| Formula | Case | Method | Remark | Average energy of the third-lowest majority-spin Nb-d-derived state in the conduction band, referenced to the valence band maximum [eV] | Bottom of the third-lowest majority-spin Nb d level in the conduction band (above the valence band edge) [eV] | Top of the third-lowest majority-spin Nb d level in the conduction band (above the valence band edge) [eV] | Filling of the third-lowest majority-spin Nb d level in the conduction band [%] | Share on Nb of the third-lowest majority-spin Nb d level in the conduction band [%] |
|---|---|---|---|---|---|---|---|---|
| ZnO (P63mc) with Nb on 1.39% of the Zn sites (5.9×10²⁰ cm⁻³) | periodic array of neutral dopants, at the undoped r2SCAN lattice, site symmetry m, no spin-orbit coupling | TASK on r2SCAN geometries | not checked against measurements; another form is close in energy, and other methods may prefer it | 4.97 | 4.68 | 5.18 | 0.0 | 51 |